Calculated properties

Calculations on La$_{2}$GaSe in Cmcm, orthorhombic with r2SCAN+rVV10 yield a formation enthalpy of -1.47 eV per atom.
With DFT (r2SCAN), we obtain for LaCrSi$_{2}$ in Cmcm, orthorhombic a formation enthalpy of -0.60 eV per atom.
With r2SCAN+rVV10, we obtain for CsZnAsTe3 in P21/m a formation enthalpy of -0.54 eV per atom.
With DFT (r2SCAN), we obtain for BaZn$_{12}$ in I4/mmm, tetragonal a formation enthalpy of -0.11 eV per atom.
With DFT (r2SCAN), we obtain for LaMn2Al10 in Cmcm a formation enthalpy of -0.29 eV per atom.
With DFT (r2SCAN), we obtain for Ni2Zn2Ge in P-3m1 a formation enthalpy of -0.22 eV per atom.
Calculations on Na$_{2}$Ba$_{4}$Mo$_{2}$O$_{11}$ in Amm2, orthorhombic with DFT (r2SCAN) yield a formation enthalpy of -2.67 eV per atom.
With r2SCAN+rVV10, we obtain for Cs$_{4}$La$_{3}$PuTe$_{8}$ in R$\bar{3}$m, rhombohedral a formation enthalpy of -1.69 eV per atom.
Calculations on YScAg$_{2}$ in P4/mmm, tetragonal with DFT (r2SCAN) yield a formation enthalpy of -0.29 eV per atom.
Calculations on Mg$_{2}$Pd$_{3}$As in R$\bar{3}$m, rhombohedral with DFT (r2SCAN) yield a formation enthalpy of -0.58 eV per atom.
With r2SCAN+rVV10, we obtain for K$_{3}$LaY$_{2}$Te$_{6}$ in C2/m, monoclinic a formation enthalpy of -1.69 eV per atom.
Calculations on Mg2In in Pnma with DFT (r2SCAN) yield a formation enthalpy of -0.12 eV per atom.
With DFT (r2SCAN), we obtain for LaPtCuIn$_{2}$ in P4/nmm, tetragonal a formation enthalpy of -0.65 eV per atom.
With DFT (r2SCAN), we obtain for Ti2NbRh3 in P4/mmm a formation enthalpy of -0.69 eV per atom.
With DFT (r2SCAN), we obtain for Sc2SiO4(CO3) in P-1 a formation enthalpy of -2.97 eV per atom.
With DFT (r2SCAN), we obtain for Y$_{2}$Fe$_{3}$Al$_{9}$ in Cmcm, orthorhombic a formation enthalpy of -0.37 eV per atom.